Relaxed structures from a DFT study of As on Si's site at the perfect 60° dislocation in Si (Fd-3m)

They can include metastable forms and reference structures, such as a clean host or a free molecule. Learned potentials proposed many of the starting structures, and made any amorphous part.

The defect in the dipole's cell (AsSi575, charge +1), relaxed in r2SCAN:
576
Lattice="18.2425 -18.9558 -1.0481 21.6862 18.9558 0.6063 0 0 15.3992" pbc="T T T"
Si 23.822 -0.401 -0.185
Si 25.962 0.441 -0.194
Si 17.624 -2.761 -0.061
Si 19.822 -16.201 0.008
Si 22.108 -15.403 0.021
Si 15.475 -3.598 0.007
Si 22.102 -3.562 -0.036
Si 24.311 -2.737 -0.011
Si 15.483 -15.431 0.066
Si 15.636 -13.08 0.134
Si 22.272 -13.035 0.071
Si 17.842 -12.25 0.088
Si 24.546 -12.273 0.112
Si 17.888 -9.891 0.106
Si 24.591 -9.879 0.109
Si 20.099 -9.087 0.082
Si 13.498 -6.832 0.144
Si 20.044 -6.724 0.05
Si 26.838 -6.655 0.126
Si 15.64 -5.95 0.086
Si 22.256 -5.927 0.05
Si 29.106 -3.312 0.146
Si 11.298 -3.179 0.142
Si 13.54 -9.15 0.174
Si 26.847 -9.08 0.169
Si 29.09 -5.764 0.195
Si 11.34 -9.879 0.342
Si 10.892 -0.931 0.331
Si 31.543 -2.626 0.358
Si 32.234 -0.318 0.448
Si 9.127 -6.142 0.481
Si 38.796 -0.425 0.511
Si 34.509 0.401 0.518
Si 6.913 -6.783 0.603
Si 9.143 -3.856 0.587
Si 34.95 2.736 0.728
Si 4.991 -2.747 0.755
Si 30.794 3.846 0.896
Si 33.025 6.771 0.879
Si 5.435 -0.412 0.968
Si 7.709 0.309 1.038
Si 1.147 0.412 0.972
Si 30.81 6.132 1
Si 8.4 2.618 1.133
Si 28.597 9.868 1.14
Si 29.046 0.919 1.151
Si 28.639 3.167 1.338
Si 10.841 3.287 1.342
Si 10.841 5.74 1.297
Si 26.438 6.82 1.336
Si 13.089 9.057 1.318
Si 26.398 9.138 1.307
Si 24.303 13.067 1.348
Si 17.678 5.91 1.433
Si 24.297 5.936 1.393
Si 13.094 6.63 1.359
Si 19.889 6.708 1.431
Si 19.838 9.071 1.401
Si 15.345 9.856 1.375
Si 22.049 9.876 1.375
Si 22.097 12.235 1.395
Si 15.395 12.25 1.377
Si 17.668 13.018 1.412
Si 24.458 15.418 1.417
Si 15.622 2.724 1.495
Si 22.31 2.748 1.54
Si 17.83 3.545 1.514
Si 24.459 3.582 1.472
Si 17.837 15.385 1.467
Si 20.122 16.188 1.475
Si 13.975 -0.458 1.674
Si 20.539 -0.414 1.725
Si 16.113 0.387 1.663
Si 22.715 0.406 1.733
Si 27.186 -0.29 1.754
Si 18.758 -15.399 1.945
Si 18.755 -3.569 1.879
Si 25.541 -3.501 1.943
Si 14.375 -2.808 1.926
Si 20.939 -2.761 1.868
Si 16.521 -16.237 1.969
Si 18.928 -13.039 2.001
Si 21.167 -12.239 1.996
Si 21.217 -9.871 2.006
Si 16.794 -9.098 2.036
Si 23.455 -9.083 2.023
Si 16.735 -6.745 2.012
Si 23.416 -6.703 1.986
Si 18.919 -5.929 1.967
Si 25.65 -5.885 2.025
Si 12.363 -3.907 2.047
Si 27.778 -2.604 1.998
Si 14.576 -12.261 2.067
Si 14.61 -9.924 2.095
Si 27.973 -9.925 2.112
Si 30.231 -6.623 2.141
Si 12.434 -6.189 2.122
Si 32.52 -5.882 2.245
Si 10.236 -9.162 2.305
Si 32.642 -3.496 2.287
Si 34.989 -2.76 2.348
Si 31.169 0.715 2.267
Si 10.229 -6.862 2.366
Si 35.504 -0.43 2.438
Si 8.125 -2.951 2.547
Si 37.773 0.381 2.455
Si 5.865 -5.963 2.551
Si 5.938 -3.637 2.648
Si 33.957 3.616 2.67
Si 10.845 -0.898 2.776
Si 31.753 2.939 2.762
Si 34.056 5.946 2.774
Si 2.19 -0.399 2.898
Si 4.478 0.404 2.936
Si 8.568 -0.67 2.958
Si 4.952 2.741 2.994
Si 29.716 6.83 2.976
Si 29.698 9.133 3.036
Si 7.299 3.463 3.06
Si 7.419 5.854 3.093
Si 27.551 6.052 3.242
Si 9.707 6.595 3.198
Si 11.961 9.898 3.222
Si 25.309 9.936 3.226
Si 12.149 2.623 3.322
Si 14.287 5.875 3.306
Si 16.521 6.689 3.345
Si 23.191 6.727 3.316
Si 16.484 9.069 3.31
Si 23.138 9.082 3.293
Si 18.722 9.857 3.325
Si 18.775 12.225 3.335
Si 25.345 12.262 3.259
Si 21.015 13.027 3.33
Si 25.559 2.8 3.415
Si 14.396 3.492 3.384
Si 21.175 3.558 3.446
Si 27.645 3.727 3.37
Si 21.008 5.916 3.362
Si 21.191 15.388 3.39
Si 23.434 16.219 3.371
Si 12.689 0.304 3.502
Si 18.993 2.747 3.461
Si 17.221 -0.424 3.63
Si 19.385 0.4 3.621
Si 23.925 -0.39 3.681
Si 26.09 0.491 3.68
Si 22.106 -3.556 3.814
Si 17.634 -2.767 3.794
Si 24.321 -2.738 3.836
Si 19.822 -16.198 3.859
Si 15.467 -15.431 3.901
Si 22.104 -15.396 3.87
Si 22.27 -13.03 3.919
Si 17.84 -12.252 3.935
Si 20.099 -9.086 3.929
Si 20.047 -6.721 3.896
Si 15.639 -5.957 3.941
Si 22.26 -5.923 3.896
Si 15.487 -3.602 3.851
Si 11.22 -2.998 3.856
Si 15.63 -13.077 3.972
Si 24.544 -12.269 3.958
Si 17.887 -9.891 3.954
Si 24.591 -9.876 3.956
Si 26.846 -9.078 4.016
Si 13.511 -6.872 4.049
Si 26.837 -6.654 3.97
Si 29.087 -5.764 4.032
Si 29.084 -3.314 3.979
Si 13.543 -9.182 4.053
Si 11.337 -9.904 4.197
Si 31.505 -2.636 4.189
Si 32.061 -0.301 4.205
Si 9.136 -6.096 4.319
Si 34.405 0.411 4.324
Si 6.923 -6.756 4.445
Si 9.135 -3.798 4.411
Si 38.807 -0.431 4.366
Si 5.015 -2.748 4.621
Si 34.924 2.736 4.56
Si 33.015 6.744 4.736
Si 1.135 0.418 4.817
Si 30.802 3.786 4.77
Si 5.535 -0.424 4.858
Si 30.801 6.085 4.862
Si 7.88 0.288 4.976
Si 8.433 2.624 4.993
Si 28.6 9.892 4.984
Si 26.425 6.86 5.131
Si 26.395 9.17 5.127
Si 10.856 3.295 5.2
Si 10.847 5.745 5.15
Si 24.297 5.945 5.238
Si 13.097 6.634 5.211
Si 13.09 9.059 5.166
Si 15.345 9.857 5.225
Si 22.049 9.876 5.226
Si 15.395 12.25 5.224
Si 22.099 12.237 5.247
Si 24.308 13.063 5.21
Si 15.611 2.724 5.342
Si 28.716 2.988 5.323
Si 24.446 3.591 5.325
Si 17.674 5.906 5.284
Si 19.887 6.705 5.283
Si 19.838 9.07 5.252
Si 17.668 13.014 5.263
Si 17.836 15.379 5.312
Si 24.473 15.418 5.281
Si 20.118 16.184 5.323
Si 22.301 2.755 5.384
Si 17.826 3.539 5.365
Si 13.843 -0.503 5.497
Si 16.009 0.376 5.497
Si 22.712 0.412 5.547
Si 20.549 -0.414 5.557
Si 18.758 -3.572 5.733
Si 20.94 -2.761 5.716
Si 27.248 -0.315 5.673
Si 16.506 -16.233 5.811
Si 18.75 -15.403 5.793
Si 21.164 -12.242 5.847
Si 23.412 -6.708 5.835
Si 18.927 -5.93 5.817
Si 12.291 -3.738 5.809
Si 25.536 -3.512 5.793
Si 14.378 -2.811 5.763
Si 18.923 -13.042 5.851
Si 14.594 -12.275 5.922
Si 21.214 -9.874 5.856
Si 16.8 -9.096 5.887
Si 23.453 -9.088 5.872
Si 16.744 -6.742 5.862
Si 12.386 -6.063 5.938
Si 25.646 -5.893 5.872
Si 27.779 -2.635 5.853
Si 14.628 -9.949 5.955
Si 27.974 -9.92 5.959
Si 30.231 -6.617 5.981
Si 10.24 -9.144 6.145
Si 32.518 -5.872 6.088
Si 32.641 -3.481 6.119
Si 10.221 -6.841 6.205
Si 34.988 -2.754 6.188
Si 35.463 -0.418 6.244
Si 31.37 0.659 6.22
Si 37.752 0.386 6.284
Si 5.882 -5.958 6.407
Si 8.186 -2.951 6.42
Si 29.092 0.886 6.4
Si 5.982 -3.628 6.512
Si 34.001 3.625 6.533
Si 31.814 2.94 6.634
Si 34.073 5.951 6.63
Si 2.169 -0.395 6.728
Si 4.439 0.416 6.746
Si 4.951 2.747 6.835
Si 29.708 6.85 6.814
Si 8.769 -0.727 6.916
Si 7.299 3.478 6.9
Si 7.418 5.864 6.937
Si 29.701 9.151 6.876
Si 9.707 6.602 7.045
Si 27.573 3.896 7.132
Si 27.502 6.178 7.058
Si 23.143 9.084 7.144
Si 11.962 9.904 7.069
Si 25.327 9.912 7.086
Si 25.363 12.248 7.115
Si 12.152 2.592 7.18
Si 14.392 3.482 7.237
Si 14.283 5.868 7.158
Si 21.015 5.915 7.213
Si 16.517 6.684 7.195
Si 23.199 6.731 7.168
Si 16.482 9.064 7.158
Si 18.719 9.855 7.175
Si 18.772 12.222 7.185
Si 21.01 13.024 7.18
Si 21.183 15.384 7.237
Si 23.419 16.224 7.214
Si 18.995 2.747 7.311
Si 25.559 2.802 7.251
Si 21.179 3.555 7.299
Si 17.219 -0.419 7.445
Si 12.752 0.278 7.425
Si 23.818 -0.399 7.516
Si 19.395 0.4 7.452
Si 25.954 0.451 7.492
Si 17.624 -2.761 7.638
Si 19.822 -16.201 7.707
Si 22.108 -15.403 7.72
Si 20.044 -6.724 7.749
Si 22.255 -5.927 7.746
Si 15.475 -3.598 7.706
Si 22.097 -3.562 7.664
Si 24.304 -2.736 7.674
Si 15.483 -15.431 7.764
Si 15.636 -13.08 7.833
Si 22.272 -13.035 7.769
Si 17.842 -12.25 7.787
Si 24.546 -12.273 7.81
Si 17.888 -9.891 7.805
Si 24.59 -9.879 7.806
Si 20.099 -9.087 7.78
Si 13.498 -6.832 7.844
Si 26.838 -6.655 7.816
Si 15.639 -5.95 7.785
Si 29.11 -3.313 7.827
Si 11.298 -3.179 7.841
Si 13.539 -9.15 7.873
Si 26.847 -9.08 7.865
Si 29.09 -5.764 7.879
Si 11.34 -9.88 8.041
Si 31.543 -2.623 8.044
Si 10.892 -0.931 8.03
Si 32.232 -0.315 8.142
Si 9.127 -6.142 8.181
Si 38.796 -0.425 8.209
Si 34.508 0.402 8.212
Si 6.913 -6.783 8.303
Si 9.143 -3.856 8.286
Si 34.95 2.736 8.426
Si 4.991 -2.747 8.454
Si 30.794 3.845 8.593
Si 33.025 6.771 8.578
Si 5.435 -0.412 8.667
Si 7.709 0.309 8.737
Si 1.146 0.412 8.672
Si 30.81 6.131 8.699
Si 29.046 0.92 8.844
Si 8.4 2.618 8.832
Si 28.597 9.868 8.839
Si 28.639 3.168 9.037
Si 10.842 3.287 9.041
Si 10.841 5.741 8.995
Si 26.438 6.82 9.036
Si 13.089 9.058 9.012
Si 26.398 9.138 9.007
Si 24.303 13.067 9.048
Si 17.677 5.91 9.131
Si 24.296 5.939 9.093
Si 13.093 6.631 9.06
Si 19.888 6.708 9.13
Si 19.838 9.071 9.099
Si 15.345 9.857 9.073
Si 22.049 9.876 9.075
Si 22.097 12.236 9.094
Si 15.394 12.251 9.066
Si 17.667 13.018 9.112
Si 24.458 15.418 9.116
Si 15.622 2.724 9.194
Si 22.308 2.75 9.24
Si 17.83 3.545 9.214
Si 24.457 3.586 9.172
Si 17.835 15.386 9.157
Si 20.12 16.188 9.174
Si 13.974 -0.458 9.373
Si 20.535 -0.413 9.425
Si 16.113 0.387 9.362
Si 22.71 0.408 9.432
Si 27.176 -0.268 9.45
Si 18.759 -15.399 9.644
Si 18.751 -3.569 9.579
Si 25.509 -3.513 9.642
Si 14.375 -2.808 9.625
Si 20.934 -2.76 9.567
Si 27.729 -2.596 9.624
Si 16.522 -16.235 9.668
Si 18.928 -13.039 9.701
Si 21.167 -12.24 9.695
Si 21.215 -9.872 9.705
Si 16.794 -9.098 9.735
Si 23.453 -9.085 9.721
Si 16.735 -6.745 9.711
Si 23.409 -6.707 9.684
Si 18.919 -5.929 9.666
Si 25.644 -5.894 9.714
Si 12.363 -3.907 9.746
Si 14.576 -12.261 9.766
Si 14.61 -9.924 9.794
Si 27.972 -9.926 9.808
Si 30.237 -6.624 9.819
Si 12.434 -6.189 9.822
Si 32.526 -5.891 9.944
Si 10.236 -9.162 10.004
Si 32.654 -3.508 9.957
Si 35.001 -2.759 10.048
Si 31.168 0.719 9.959
Si 10.229 -6.862 10.066
Si 35.504 -0.427 10.132
Si 8.125 -2.951 10.246
Si 37.775 0.383 10.153
Si 5.865 -5.963 10.251
Si 5.938 -3.637 10.347
Si 33.957 3.616 10.368
Si 10.845 -0.898 10.475
Si 31.752 2.942 10.461
Si 34.056 5.947 10.474
Si 2.189 -0.399 10.597
Si 4.478 0.404 10.636
Si 8.568 -0.67 10.658
Si 4.952 2.741 10.693
Si 29.716 6.83 10.675
Si 29.698 9.133 10.735
Si 7.299 3.463 10.759
Si 7.418 5.854 10.792
Si 27.55 6.052 10.942
Si 9.708 6.594 10.896
Si 11.961 9.893 10.922
Si 25.309 9.936 10.925
Si 12.149 2.623 11.021
Si 14.287 5.875 11.005
Si 16.521 6.688 11.044
Si 23.19 6.728 11.017
Si 16.485 9.068 11.007
Si 23.137 9.082 10.993
Si 18.723 9.856 11.024
Si 18.776 12.225 11.033
Si 25.345 12.262 10.958
Si 21.016 13.027 11.03
Si 25.558 2.804 11.115
Si 14.396 3.492 11.084
Si 21.174 3.558 11.146
Si 27.646 3.727 11.07
Si 21.007 5.916 11.062
Si 21.192 15.388 11.087
Si 23.435 16.219 11.07
Si 12.689 0.304 11.202
Si 18.992 2.747 11.161
Si 17.22 -0.424 11.329
Si 19.383 0.401 11.322
Si 23.918 -0.387 11.381
Si 26.082 0.494 11.382
Si 22.097 -3.558 11.514
Si 17.632 -2.767 11.495
Si 24.309 -2.735 11.537
Si 19.822 -16.197 11.558
Si 15.471 -15.427 11.6
Si 22.105 -15.396 11.57
Si 22.27 -13.03 11.619
Si 17.841 -12.25 11.634
Si 20.099 -9.086 11.629
Si 20.045 -6.722 11.596
Si 15.639 -5.957 11.641
Si 22.257 -5.924 11.596
Si 15.486 -3.602 11.551
Si 11.22 -2.999 11.556
Si 15.631 -13.074 11.671
Si 24.544 -12.27 11.658
Si 17.887 -9.89 11.654
Si 24.586 -9.878 11.656
Si 26.847 -9.089 11.716
Si 13.511 -6.872 11.749
Si 26.81 -6.661 11.671
Si 29.08 -5.844 11.736
As 29.083 -3.322 11.669
Si 13.543 -9.182 11.753
Si 11.337 -9.904 11.896
Si 31.625 -2.619 11.894
Si 32.069 -0.27 11.905
Si 9.136 -6.096 12.018
Si 34.422 0.419 12.025
Si 6.923 -6.756 12.144
Si 9.135 -3.798 12.111
Si 38.807 -0.431 12.065
Si 5.016 -2.748 12.321
Si 34.929 2.745 12.261
Si 33.015 6.744 12.436
Si 1.135 0.418 12.516
Si 30.801 3.787 12.47
Si 5.536 -0.424 12.558
Si 30.801 6.086 12.562
Si 7.88 0.288 12.675
Si 8.433 2.624 12.693
Si 28.6 9.892 12.684
Si 10.847 5.745 12.85
Si 26.425 6.859 12.831
Si 26.394 9.17 12.827
Si 10.857 3.295 12.9
Si 24.297 5.944 12.938
Si 13.098 6.632 12.91
Si 13.092 9.057 12.865
Si 15.347 9.854 12.925
Si 22.05 9.876 12.926
Si 15.4 12.246 12.924
Si 22.099 12.237 12.946
Si 24.309 13.063 12.909
Si 15.611 2.724 13.042
Si 28.716 2.988 13.024
Si 24.447 3.589 13.028
Si 17.674 5.907 12.983
Si 19.887 6.705 12.983
Si 19.838 9.07 12.951
Si 17.672 13.012 12.962
Si 17.842 15.376 13.012
Si 24.473 15.418 12.98
Si 20.123 16.184 13.023
Si 22.3 2.755 13.084
Si 17.826 3.539 13.065
Si 13.842 -0.503 13.196
Si 16.009 0.376 13.197
Si 20.547 -0.414 13.257
Si 22.71 0.411 13.25
Si 18.757 -3.573 13.433
Si 20.938 -2.761 13.419
Si 27.253 -0.305 13.367
Si 16.508 -16.231 13.511
Si 18.751 -15.402 13.493
Si 21.164 -12.243 13.547
Si 23.405 -6.711 13.537
Si 18.927 -5.93 13.518
Si 12.291 -3.738 13.509
Si 25.52 -3.521 13.489
Si 14.377 -2.812 13.463
Si 18.924 -13.042 13.551
Si 14.594 -12.274 13.622
Si 21.212 -9.875 13.556
Si 16.8 -9.096 13.586
Si 23.452 -9.09 13.574
Si 16.744 -6.741 13.562
Si 12.386 -6.063 13.638
Si 25.64 -5.9 13.583
Si 27.756 -2.63 13.596
Si 14.628 -9.949 13.655
Si 27.972 -9.922 13.663
Si 30.238 -6.621 13.706
Si 10.24 -9.144 13.845
Si 32.527 -5.881 13.79
Si 10.22 -6.842 13.905
Si 32.66 -3.493 13.852
Si 35.005 -2.753 13.89
Si 35.466 -0.415 13.95
Si 31.373 0.663 13.93
Si 37.756 0.387 13.985
Si 5.882 -5.958 14.107
Si 8.186 -2.951 14.12
Si 29.096 0.889 14.105
Si 5.982 -3.628 14.212
Si 34.002 3.627 14.235
Si 31.815 2.945 14.335
Si 34.074 5.953 14.33
Si 2.169 -0.395 14.428
Si 4.439 0.416 14.446
Si 4.951 2.747 14.535
Si 29.708 6.851 14.514
Si 8.769 -0.727 14.615
Si 7.299 3.478 14.6
Si 7.417 5.864 14.638
Si 29.701 9.151 14.576
Si 9.707 6.6 14.746
Si 27.574 3.896 14.834
Si 27.502 6.178 14.758
Si 23.143 9.084 14.844
Si 11.962 9.895 14.77
Si 25.327 9.911 14.785
Si 25.363 12.248 14.814
Si 12.152 2.591 14.88
Si 14.392 3.482 14.937
Si 14.283 5.867 14.858
Si 21.015 5.915 14.913
Si 16.518 6.684 14.895
Si 23.199 6.73 14.868
Si 16.483 9.063 14.859
Si 18.72 9.854 14.875
Si 18.774 12.221 14.886
Si 21.012 13.024 14.88
Si 21.184 15.384 14.937
Si 23.42 16.224 14.913
Si 18.996 2.747 15.011
Si 25.563 2.795 14.951
Si 21.179 3.554 15
Si 17.219 -0.42 15.145
Si 12.752 0.278 15.125
Si 19.395 0.399 15.153
